DFT results

Within DFT (PBEsol), O at the grain boundary of a Σ3 (112)[11̄0] symmetric tilt bicrystal of fcc Cu (areal solute density 1.6 atoms/nm²) (remark: the same calculation in r2SCAN missed its lab check) is found to have a solute segregation energy from its most stable site in bulk Cu to the most favourable segregation site (negative for exothermic segregation) of -0.77 eV. gaseous CuCl(C2H4) was studied in PBE0-D3(BJ), where its Cu-Cl bond distance, center to ligand equals 2.069 Å, its Cu-C bond distance, center to ligand equals 2.012 Å, its IAO partial charge of the central Cu atom equals 0.73 e and its net Bader charge on the Cu center equals 0.59 e. Within DFT (r2SCAN), a Ga atom (bonded to 4 O; 2.80 Å from the defect) at interstitial H (charge -1; as a hydroxyl; nearest metals Zn at 2.3 Å, Ga at 2.3 Å, In at 2.5 Å, Ga at 2.8 Å and In at 2.8 Å) in amorphous InGaZnO₄ quenched at 3 K/ps (remark: such values missed their lab check; a learned potential made the glass; it may ionize in a larger cell; metals trap two of the electrons, and in HSE06 such forms are almost never as stable as charge +1) is found to have a ⁷¹Ga NMR quadrupolar coupling parameter C_Q of 24.9 MHz and an electric field gradient asymmetry parameter of 0.73. the gas-phase dissociation TiH3(SH)⁺ (rearranged) → TiH2(SH)⁺ (rearranged) + H was studied in ωB97M-V//ωB97X-D3(BJ) (remark: not checked against measurements; unsure, as CCSD(T) disagrees), where its ΔE of dissociation at 0 K equals 1.86 eV. CoF(CO)(g) dissociating to CoF(g) and CO(g) was studied in B2GP-PLYP-D3(BJ)//ωB97X-D3(BJ) (remark: not checked against measurements; a ground state's spin is unsure), where its bond dissociation energy at 0 K equals 2.54 eV. Within r²SCAN+rVV10, a C atom (bonded to 3 H and N; one of 4 alike) of intact adsorbed SiMe2(NMe2)2 on hydroxylated monoclinic HfO2(-111), with 2.3 terminal OH and 2.3 bridging OH per nm² (coverage 0.76 per nm²) is found to have a shortest C–H bond length of 1.09 Å, a C-H bond length (max) of 1.10 Å, a carbon–nitrogen bond length of 1.49 Å and a perpendicular height above the outermost heavy atom of the adsorbate-free substrate of 1.4 Å. Within r²SCAN+rVV10, the etch step *PtCl3 + *Cl → PtCl4(g) (the Pt is an adatom, and takes Cl from the terrace) on Pt(111) with 5.6 Cl per nm² on its terrace (1.07 nm² cell) (remark: its electronic state is in doubt; the open-shell product is less sure) is found to have a ZPE correction to the reaction energy with products fully separated of -0.03 eV. gaseous Ti(NEt2) (name: (diethylamido)titanium) was studied in ωB97M-V//ωB97X-D3(BJ) (remark: not checked against measurements; a ground state's spin is unsure), where its adiabatic ionisation potential (AIP) for forming the rearranged cation equals 5.46 eV, its EA (vertical) equals 0.56 eV and its adiabatic EA equals 0.74 eV. the gas-phase electron-impact dissociative ionization Os(OH)₄ + e⁻ → OH⁺ + Os(OH)₃ + 2e⁻ was studied in CCSD(T)//ωB97X-D3(BJ) (remark: not checked against measurements; a ground state's spin is unsure), where its thermochemical onset at 0 K equals 16.08 eV. MoCl5 adsorbed on AlN(0001), with NH2 on three in four of the top Al atoms and NH3 on the rest (1.00 nm² cell) was studied in transition-state theory on HSE06-D3(BJ)//r²SCAN+rVV10 (remark: not checked against measurements; includes a surface proton's move; the polar slab has an unscreened field), where its Arrhenius Ea for molecular desorption at 250 °C equals 1.63 eV, its log10 of the first-order rate constant for molecular desorption in s⁻¹ at 150 °C equals 0.1, its log10 of the first-order rate constant for molecular desorption in s⁻¹ at 250 °C equals 3.9, its log10 of the first-order rate constant for molecular desorption in s⁻¹ at 350 °C equals 6.4 and its log10 of the first-order rate constant for molecular desorption in s⁻¹ at 450 °C equals 8.2. Within vdW-DF2, Hf(NEtMe)4 adsorbed on bare NiSi(010), in the setting Pnma, whose b is the shortest axis (associative (non-dissociative) adsorption at 0.44 nm⁻²) (remark: not checked against measurements; the thin slab distorts; the surface is metastable, as it has a lower form) is found to have an energy of adsorption, negative when adsorption is favorable of -0.81 eV. Ruddlesden-Popper Sr4Ti3O10 ((001) film at -0.5% biaxial strain, space group Cmce, the ideal Ruddlesden-Popper cell's axes a ≤ b, single domain at 0 K and fixed strain) was studied in r²SCAN+rVV10 with PBEsol's Born charges and ε∞ (remark: this method missed its lab check), where its large-signal εr (E ⊥ film plane, ±1 MV/cm) equals 40.0, its induced polarization along the film normal at E = 1 MV/cm equals 3.45 μC cm⁻² and its out-of-plane energy storage density at 1 MV/cm equals 1.72 J/cm³. Within PBE0-D4//rev-vdW-DF2, solid Cu4(hmds)2(C7H16N3)2 (C7H16N3 has SMILES CCN(CC)C(=[N-])N(C)C) (molecular crystal, space group Pc, 2 formula units per primitive cell) (remark: the same calculation in rev-vdW-DF2 missed its lab check on differences between like compounds) is found to have an electronic sublimation energy (no vibrational corrections) of 164.8 kJ mol⁻¹, a sublimation enthalpy at 298 K, estimated as the static lattice energy magnitude minus 2RT of 159.8 kJ mol⁻¹ and a static sublimation energy (D4 dispersion term only) of 202.1 kJ mol⁻¹. Within ωB97X-D3(BJ), the transition structure for formation of GeCl₃CH₃ and Al(CH₃)₂Cl via gas-phase ligand exchange of GeCl₄ with Al(CH₃)₃ (singlet pathway) is found to have a magnitude of the imaginary wavenumber of 160 1/cm and a net Hirshfeld charge on the first reactant moiety of 0.07 e. the reaction Ru(CO)4* → Ru(CO)3* + CO* on Al-terminated RuAl(100) precovered with 3.7 C2H5 per nm² (1.07 nm² surface supercell) was studied in harmonic transition-state theory on rev-vdW-DF2 (remark: this method missed its lab check on clean surfaces' barriers; the layer rearranges into a higher form than its reference, and a lower one may exist; may be too fast, as any rise to the separated fragments isn't counted), where its log10(reaction probability per collision from the gas) at 300 °C, site blocking by the layer ignored equals 0.0. Within LAK on r²SCAN geometries, an O atom (bonded to 3 In; 3.83 Å from the defect) at interstitial H (charge -1; as a hydroxyl; nearest metals In at 2.6 Å, Zn at 2.6 Å, In at 2.6 Å, In at 2.6 Å and Zn at 2.7 Å) in non-crystalline In–Ga–Zn oxide with [In]:[Ga]:[Zn] = 2:1:1 (remark: such values missed their lab check; a learned potential made the glass; it may ionize in a larger cell; metals trap two of the electrons, and in HSE06 such forms are almost never as stable as charge +1) is found to have a ¹⁷O QCC (C_Q) of 3.84 MHz.